Q: What does r2SCAN give for L10 CoPt (+2% strain along the [001] axis, no transverse cell relaxation)?
A: The lowest Γ-point phonon frequency excluding acoustic modes (imaginary reported as negative) is 145.4 cm^-1.